Calculated properties

Cr1 Ir2 [C2/m] was studied in MACE-MPA-0 (machine-learned potential), where its polycrystalline shear modulus in the Voigt-Reuss-Hill approximation equals 181.4 GPa, its Hill-averaged Young's modulus equals 454.4 GPa, its ω_max(Γ) of the simulation cell equals 221.0 cm⁻¹, its Poisson's ratio ν_H in the Hill approximation equals 0.252, its longitudinal acoustic velocity (polycrystalline average) equals 5.568 km/s and its S-wave velocity of the polycrystalline material equals 3.205 km/s.
Mg1 N1 O1 Y1 [P4/mmm] was studied in DFT-PBEsol, where its polycrystalline shear modulus in the Voigt-Reuss-Hill approximation equals 115.5 GPa, its Hill-averaged Young's modulus equals 278.4 GPa, its C11 equals 292.4 GPa, its C12 equals 66.59 GPa and its C13 equals 88.59 GPa.
Al5 As5 Ga2 P2 [R3m] was studied in PET-OMat-S (machine-learned potential), where its polycrystalline shear modulus in the Voigt-Reuss-Hill approximation equals 41.01 GPa, its Hill-averaged Young's modulus equals 102.7 GPa, its C11 equals 129.9 GPa, its C12 equals 41.70 GPa, its C13 equals 33.64 GPa and its C33 equals 141.9 GPa.
Cd3 Hg1 O6 Zn2 [P1] was studied in DFT (r2SCAN), where its polycrystalline shear modulus in the Voigt-Reuss-Hill approximation equals 19.23 GPa, its Hill-averaged Young's modulus equals 54.69 GPa, its ω_max(Γ) of the simulation cell equals 516.6 cm⁻¹, its Poisson's ratio ν_H in the Hill approximation equals 0.422, its longitudinal acoustic velocity (polycrystalline average) equals 4.465 km/s and its S-wave velocity of the polycrystalline material equals 1.639 km/s.
Cd6 Se3 Te4 Zn1 [R3m] was studied in DFT-PBEsol, where its polycrystalline shear modulus in the Voigt-Reuss-Hill approximation equals 15.53 GPa, its Hill-averaged Young's modulus equals 41.88 GPa, its C11 equals 70.60 GPa, its C12 equals 34.80 GPa and its C13 equals 31.75 GPa.
As1 O4 Sb1 [I41/a] was studied in DFT (LDA) (remark: doubtful: the cell is unstable against strain in DFT), where its polycrystalline shear modulus in the Voigt-Reuss-Hill approximation equals 37.35 GPa, its Hill-averaged Young's modulus equals 103.3 GPa, its C11 equals 213.3 GPa, its C12 equals 156.2 GPa, its C13 equals 100.5 GPa and its C33 equals 193.3 GPa.
Within Stillinger-Weber (force field), Hg2 S5 Te2 Zn5 [R3m] is found to have a polycrystalline shear modulus in the Voigt-Reuss-Hill approximation of 32.29 GPa, a Hill-averaged Young's modulus of 86.89 GPa, a C11 of 157.4 GPa, a C12 of 81.33 GPa, a C13 of 62.75 GPa and a C33 of 124.8 GPa.
Ca1 S3 Sn2 [I4/mmm] was studied in DFT (LDA), where its polycrystalline shear modulus in the Voigt-Reuss-Hill approximation equals 34.55 GPa, its Hill-averaged Young's modulus equals 88.20 GPa, its C11 equals 116.0 GPa, its C12 equals 64.87 GPa, its C13 equals 18.31 GPa and its C33 equals 157.0 GPa.